- Zn4B6O13 (I-43m), (110) surface, ending in half a plane of Zn over 2 O, from the bulk band edges: HSE electron affinity 2.47 eV
- CaAl2Si2-type BaMg2As2 (P-3m1, #164), electron self-trapping: r²SCAN+rVV10 (remark: no self-trapped carrier was found) trapping energy 0.00 eV